interstitial oxygen in amorphous indium gallium oxide (In:Ga = 2:1), at a site where it rests at charge 0 as a peroxide ion, with O bonded to In at 2.26 Å, In at 2.35 Å, and O bonded to Ga at 1.93 Å, In at 2.21 Å, In at 2.40 Å, Fermi level at the conduction band minimum, against ½O2 by HSE06 (remark: a learned potential made the glass; not checked against measurements, and a related check on crystals missed; one site in one model; includes a lasting rearrangement of the glass) → E_f (q = -2) -1.13 eV